* gas-phase reaction ZrCl3(Me-amd) → ZrCl3 + Me-amd, Me-amd: N,N'-dimethylacetamidinato: a collision-limit estimate on CCSD(T)//PBE0-D3(BJ) (remark: not checked against measurements; the program warned about an electronic state) upper bound on log10(k∞/s⁻¹) at 200 °C -34.6, upper bound on log10(k∞/s⁻¹) at 300 °C -25.3, upper bound on log10(k∞/s⁻¹) at 400 °C -18.7
* β-trisilicon tetranitride, nearest-neighbor O_{i}–C_{N} pair, charge +2, spin 1/2, on the N site with 3 Si at a mean 1.73 Å, about C1 symmetry, nucleus: Si with 4 N at 1.71 to 1.94 Å, 2.79 Å from the atom with the most spin: r²SCAN on HSE06 geometries net unpaired spin inside the atomic Voronoi polyhedron 0.026 electrons
* gaseous WI3, name: tungsten triiodide: ωB97X-D3(BJ) zero-point vibrational energy (ZPVE) 0.052 eV
* the reaction CH2CHCH2* + O* → CH2CHCH* + OH* on Rh(111): r²SCAN+rVV10//rev-vdW-DF2 (remark: not checked against measurements; the slab's lower magnetic state isn't used) reaction energy at infinite separation of the adsorbed species 0.28 eV
* SiC in P63mc, Ge on C's site at the stacking fault (4,1) on (0001), 4H polytype, Zhdanov numbers counted towards the Si face, charge 0: HSE06 on r²SCAN geometries (VASP) (remark: not checked against measurements) stacking-fault segregation energy (site closest to the fault plane, bulk h-site reference, negative if favorable) 0.015 eV, E_seg (lowest-energy site near the SF vs. bulk h site, negative = bound) -0.012 eV
* iridium in Fm-3m, No. 225, close-packed step with a triangular microfacet (type B) between (111) terraces, unreconstructed, one layer high: LDA on rescaled PBEsol geometries (remark: not checked against measurements; not resolved from the numerical error) step-step interaction coefficient A (energy per unit length A/w², terrace width w) 463 meV Å
* orthorhombic Hf0.5Zr0.5O2 between TiN(111) electrodes with 5.6 more O per nm², Ti atom (bonded to 6 N at 2.11 to 2.16 Å; 2.3 Å into the electrode from the electrode's outer plane that the polarization points towards) in a stack: r²SCAN ΔSCF (remark: atoms' shifts narrowly missed their lab check; one small model of the interface; the oxide has a head-to-head domain wall) binding energy of the titanium 2p3/2 core level from the Fermi energy, calibrated using one experimental line 455.14 eV, ΔE_B(Ti 2p) relative to the mean line inside the electrode -0.01 eV
* dissociative electron attachment to gas-phase IrOCl yielding IrCl⁻ + O: r²SCAN-D4//ωB97X-D3(BJ) (remark: not checked against measurements; a ground state's spin is unsure) thermochemical threshold E_th(0 K) 3.60 eV
* CH4 on NH2/OH/NH-terminated amorphous Si2N2O (1.7/3.4/3.4 groups per nm²), coverage 0.85 per nm², intact: ωB97M-V//r²SCAN+rVV10 (remark: not checked against measurements; one small patch, and a learned potential made the glass; the surface is metastable, as it has a lower form) ΔE_ads (negative means binding) -0.21 eV
* near-interface Si dangling bond (back bonds: 2 N, 1 O) in Si2N2O on Si(001), 3.4 Å into the amorphous Si2N2O from interface 2, total charge +1, reaction: Si-H + H on an anion → bare Si + H2: r²SCAN + transition-state theory with a kT/h prefactor (remark: one path at one site in one model; the bonds that change differ from those named; the reactants have a lower arrangement; not checked against measurements) log10 of the ZPE-corrected forward rate constant in s⁻¹ at 125 °C 9.3, log10 of the ZPE-corrected forward rate constant in s⁻¹ at 400 °C 11.0
* a-In–Ga–Zn–O with cation ratio In:Ga:Zn = 1:3:6, H atom (neighbours Zn at 1.82 Å (which has 3 O), Ga at 1.85 Å (4 O), In at 2.05 Å (5 O); nearest O at 2.44 and 2.51 Å) at an O vacancy holding one H (charge 0; as H on metal; the missing O was bonded to 1 In, 1 Ga and 2 Zn; nearest metals Zn at 1.7 Å, Zn at 1.9 Å, Ga at 2.2 Å, In at 2.3 Å and Zn at 2.8 Å): LAK on r²SCAN geometries (remark: a learned potential made the glass; it may ionize in a larger cell; this form is never the stable one in HSE06) s contribution to the local spin moment in the PAW sphere 0.025 electrons
* a-In–Ga–Zn–O with cation ratio In:Ga:Zn = 3:1:1, O atom (neighbours In at 2.06 Å (which has 5 O), In at 2.11 Å (4 O), In at 2.13 Å (5 O); 3.67 Å from the defect) at an O vacancy (charge +1; the missing O was bonded to 3 In; nearest metals In at 1.9 Å, In at 2.1 Å, In at 2.7 Å, Zn at 3.2 Å and In at 3.6 Å): DFT (r2SCAN) (remark: not checked against measurements; a learned potential made the glass; this form is never the stable one in HSE06) oxygen-17 isotropic hyperfine coupling (HFC) -21.2 MHz, ¹⁷O hyperfine principal value (smallest in magnitude) -12.3 MHz, ¹⁷O hyperfine principal value (intermediate in magnitude) -12.4 MHz, largest-magnitude principal component of the oxygen-17 hyperfine interaction -38.8 MHz
* zinc-blende aluminium antimonide, Fe_{Al} defect, with the pure elements as reservoirs: r²SCAN+rVV10 with HSE06 band edges (remark: not checked against measurements) E_form (E_F at midgap) 1.76 eV, lowest-formation-energy charge state at midgap -1 e
* wurtzite aluminium nitride, Na_{Al} defect: DD-RSH-CAM (remark: this charge state isn't settled) nearest-neighbour distance d_NN of Na (neighbour: N), charge +1 2.20 angstrom, magnitude of the Na displacement from its lattice site for defect charge +1 0.13 angstrom, nearest-neighbour distance d_NN of Na (neighbour: N), charge -1 2.16 angstrom, magnitude of the Na displacement from its lattice site for defect charge -1 0.03 angstrom, nearest-neighbour distance d_NN of Na (neighbour: N), charge -2 2.17 angstrom, magnitude of the Na displacement from its lattice site for defect charge -2 0.00 angstrom
* reaction PtCl2(CO)2* + Si* → PtCl(CO)2* + SiCl* on Si-terminated PtSi(011) (axes b < a < c): RPBE//rev-vdW-DF2 (remark: a pose with a barely broken bond is lower; the saddle has no imaginary mode on a rigid slab) activation energy relative to the separately adsorbed reactants 0.32 eV
* α-cristobalite SiO2(101) with 4.9 single silanols per nm², reaction O-H* + W(NtBu)2(NMe2)2 → O-W(NtBu)2(NMe2)* + HNMe2 (first ligand exchange), 1.63 nm² cell: ωB97M-V//r²SCAN+rVV10 (remark: r2SCAN+rVV10 missed its lab check on barriers) energy barrier measured from the adsorbed state 0.19 eV, E_TS relative to separated reactants -0.98 eV, reverse barrier from the adsorbed products 0.82 eV, maximum uphill energy along the full pathway through desorption, from any state to any later one 0.66 eV
* hexafluoroacetylacetone (enol) adsorbed on fluorinated wurtzite ZnO(10-10), with 11.9 F per nm², coverage 0.75 per nm², intact: r²SCAN+rVV10 (remark: the surface is metastable, as it has a lower form; at best metastable, as a reacted form is lower in r2SCAN+rVV10; a bond of the surface opens) closest bonding distance of adsorbate O to surface Zn 2.04 angstrom, largest Δd(C-C) on adsorption -0.030 angstrom, largest change in C-O bond length on adsorption 0.029 angstrom, largest change in C-F bond length on adsorption 0.020 angstrom
* C2H2 adsorbate on the Hf/N-terminated HfN(100) facet: rev-vdW-DF2 (remark: the program warned about an electronic state) change in zero-point energy upon adsorption 0.04 eV, net Bader charge of the adsorbate -1.15 e, ΔWF on adsorption, 1.03 nm² per adsorbate 0.61 eV, highest harmonic vibrational frequency of the adsorbate 2873 1/cm
* reaction W(C6H6)2(g) + 5 SiH2I2(g) → WSi2(s) + 3 SiI2(g) + 6 C2H2(g) + 3 H2(g) + 4 HI(g): optB88-vdW//rev-vdW-DF2 (remark: this method missed its lab check, putting depositions too far uphill) ΔE_el for the reaction 16.92 eV, thermodynamic driving force as ΔG of reaction at 200 °C, each gas at 1 bar 8.80 eV, thermodynamic driving force as ΔG of reaction at 300 °C, each gas at 1 bar 7.29 eV, thermodynamic driving force as ΔG of reaction at 400 °C, each gas at 1 bar 5.77 eV
* In-Zn-O in the amorphous phase (In:Zn at. ratio 1:5), Zn atom (bonded to 4 O; 3.36 Å from the defect) at interstitial H (charge -1; as H on metal; nearest metals Zn at 1.6 Å, In at 2.1 Å, Zn at 2.6 Å, Zn at 3.2 Å and Zn at 3.2 Å): DFT (r2SCAN) (remark: such values missed their lab check; a learned potential made the glass; usually not the lowest form at this charge) ⁶⁷Zn quadrupole coupling constant (C_Q) -13.6 MHz, η_Q 0.69
* reaction CoFCl2(g) → CoCl2(g) + F(g): CCSD(T)//ωB97X-D3(BJ) (remark: not checked against measurements) dissociation energy at 0 K 2.89 eV
* AlB2 in P6/mmm: r²SCAN+rVV10//rev-vdW-DF2 (remark: not checked against measurements) free energy of formation at 200 °C from harmonic phonons -0.060 eV per atom, free energy of formation at 300 °C from harmonic phonons -0.060 eV per atom, free energy of formation at 400 °C from harmonic phonons -0.060 eV per atom
* V_O near the SiO2/4H-SiC(11-20) interface, 4.9 Å into the amorphous SiO2 from interface 1, at a site bonded to 2 Si: hybrid DFT (HSE06) (remark: one site in one model; this method missed its lab check) isotropic HFCC (29Si) of the atom with the largest spin population, charge state +1 -1119.1 MHz
* isolated system of one neutral antimony atom and one neutral barium atom, lowest electronic state found, relative to the separate atoms: scalar-relativistic PBE0 (remark: not checked against measurements) potential energy of interaction with the atoms 0.35 Å apart 10135.6 eV, potential energy of interaction with the atoms 0.4 Å apart 7083.6 eV, potential energy of interaction with the atoms 0.45 Å apart 5077.0 eV, potential energy of interaction with the atoms 0.5 Å apart 3733.4 eV, potential energy of interaction with the atoms 0.6 Å apart 2065.3 eV, potential energy of interaction with the atoms 0.7 Å apart 1236.0 eV
* elementary step SiHF* + * → SiH* + F* on Ru(0001): RPBE//rev-vdW-DF2 (remark: a bond is so stretched that an adsorbate may be little more than its pieces; the barrier may be far too high, as the path may not begin at the reactant's lowest pose) barrier height from the adsorbed reactant to the transition state 1.58 eV
* amorphous Ga-Zn oxide (Ga:Zn = 2:1), Ga atom (bonded to 4 O; 2.77 Å from the defect) at an O vacancy (charge 0; the missing O was bonded to 3 Ga; nearest metals Ga at 1.6 Å, Ga at 1.7 Å, Ga at 2.4 Å, Ga at 2.8 Å and Zn at 3.1 Å): DFT (r2SCAN) (remark: such values missed their lab check; a learned potential made the glass; includes a lasting rearrangement of the glass) ⁷¹Ga NMR quadrupolar coupling parameter C_Q 23.6 MHz, η_Q 0.36
* a-In–Ga–Zn–O with cation ratio In:Ga:Zn = 1:1:2, Zn atom (neighbours O at 1.90, 1.96 and 2.00 Å; H at 1.64 Å; nearest metal Zn at 2.70 Å; 1.64 Å from the defect) at an O vacancy holding one H (charge -1; as H on metal; the missing O was bonded to 1 In, 1 Ga and 2 Zn; nearest metals In at 1.7 Å, In at 2.1 Å, Zn at 2.2 Å, Ga at 2.7 Å and Zn at 3.2 Å): HSE06 on r²SCAN geometries (remark: such values missed their lab check; a learned potential made the glass; metals trap two of the electrons, and in HSE06 such forms are almost never as stable as charge +1; includes a lasting rearrangement of the glass) ⁶⁷Zn quadrupole coupling constant (C_Q) -17.8 MHz, η_Q 0.85
* amorphous Al2O3 surface bearing 7.2 OH groups per nm², reaction O-H* + MoCp2H2 → O-MoH2(C5H5)* + CpH (MoCp2H2 = bis(cyclopentadienyl)dihydridomolybdenum), 1.11 nm² cell: ωB97M-V//r²SCAN+rVV10 (remark: not checked against measurements; one patch of a glass that a learned potential made; the slab has a lower form) final-state energy with products adsorbed, relative to reactants at infinite separation 0.19 eV, reaction energy including product desorption, relative to the separated reactants 0.72 eV, desorption energy E_des of the gas-phase product 0.53 eV
* homogeneous gas reaction in which WF6 and SiCl4 swap ligands to yield WClF5 and SiCl3F: r²SCAN-D4//ωB97X-D3(BJ) (remark: not checked against measurements) activation enthalpy at 298 K relative to the separated reactants on the singlet surface 130.4 kJ/mol
* hydrogen-passivated germanium (110) surface outside the reaction site, reaction SiH3Cl(g) → SiH3* + Cl* (dissociative adsorption) at two bonded surface atoms (bare Ge and bare Ge), 1.36 nm² cell: HSE06-D3(BJ)//r²SCAN+rVV10 (remark: not checked against measurements) reactant adsorption energy (negative if bound) -0.49 eV, energy of the product relative to the separated reactants -1.78 eV
* a-In–Ga–Zn–O with cation ratio In:Ga:Zn = 1:3:2, Ga atom (neighbours O at 1.88, 1.89 and 1.90 Å; H at 1.54 Å; nearest metal Ga at 3.01 Å; 1.54 Å from the defect) at an O vacancy holding two H (charge 0; as two H on metals; the missing O was bonded to 1 In, 1 Ga and 2 Zn; nearest metals Zn at 1.7 Å, Ga at 1.9 Å, Zn at 2.3 Å, In at 2.4 Å and Zn at 3.5 Å): LAK ΔSCF on r²SCAN geometries (remark: not checked against measurements; a learned potential made the glass) Ga 2p chemical shift in binding energy, referenced to the average of all Ga sites in the defect-free film 0.57 eV
* the reaction CH3CCH2* → CH3CCH* + H* on Mo(110): optB88-vdW//rev-vdW-DF2 (remark: not checked against measurements) reaction energy at infinite separation of the adsorbed species -1.18 eV